Computed values

barium platinum arsenide (BaPt2As2) in I4/mmm, neutral interstitial hydrogen atom (H_i), 25 atoms/cell; BEEF-vdW; density of states N(E) averaged over approximately EF ± 0.4 eV: 0.429 states/eV per atom
LaYAgCu in F-43m, Gd substituting for Y, 1 in 8; DFT-r2SCAN; density of states N(E) averaged over approximately EF ± 0.4 eV: 0.803 states/eV per atom; spin polarisation in the vicinity of the Fermi level: 2.28 %; total spin magnetic moment of the cell: 7.262 μB; maximum atom-resolved spin moment: 7.275 μB
intermetallic Ni3AgCu4 in Pmm2, neutral nickel antisite on the silver site (Ni_Ag), 32 atoms/cell; r2SCAN+rVV10; density of states N(E) averaged over approximately EF ± 0.4 eV: 0.803 states/eV per atom; spin polarisation in the vicinity of the Fermi level: -51.88 %; total spin magnetic moment of the cell: 5.731 μB; maximum atom-resolved spin moment: 0.588 μB
intermetallic Sc2Pt3Sn in P-3m1, aluminum-for-tin substitution (Al_Sn), on 1 of 6 sublattice sites; r2SCAN+SOC; density of states N(E) averaged over approximately EF ± 0.4 eV: 0.458 states/eV per atom
intermetallic MgBi2 in C2/m; rev-vdW-DF2; density of states N(E) averaged over approximately EF ± 0.4 eV: 0.450 states/eV per atom
intermetallic Mo2Zn9Al3 in P-3m1, neutral aluminum antisite on the molybdenum site (Al_Mo), 42 atoms/cell; DFT-HSE06; density of states N(E) averaged over approximately EF ± 0.4 eV: 0.188 states/eV per atom
intermetallic TiCoNiCu in Pmmm, gold-for-copper substitution (Au_Cu), on 1 of 8 sublattice sites; WC; density of states N(E) averaged over approximately EF ± 0.4 eV: 0.473 states/eV per atom
intermetallic Ag5Cu6Al in Cm; r2SCAN+SOC (remark: doubtful); density of states N(E) averaged over approximately EF ± 0.4 eV: 0.263 states/eV per atom
Sn7Ge2Si7 in P2, gallium-for-tin substitution (Ga_Sn) (site 4 of 5), on 1 of 14 sublattice sites; DFT-r2SCAN; density of states N(E) averaged over approximately EF ± 0.4 eV: 0.150 states/eV per atom
intermetallic TaVMoRu in P4mm, titanium-for-molybdenum substitution (Ti_Mo), on 1 of 8 sublattice sites; SOGGA; density of states N(E) averaged over approximately EF ± 0.4 eV: 0.672 states/eV per atom
hafnium indium gallium nitride (Hf4InGaN2) in P-6m2, boron-for-nitrogen substitution (B_N), on 1 of 8 sublattice sites; DFT-HSE06; density of states N(E) averaged over approximately EF ± 0.4 eV: 0.270 states/eV per atom
calcium cobalt boride (CaCo3B2) in P6/mmm, lanthanum-for-calcium substitution (La_Ca), on 1 of 6 sublattice sites; r2SCAN+SOC; density of states N(E) averaged over approximately EF ± 0.4 eV: 0.400 states/eV per atom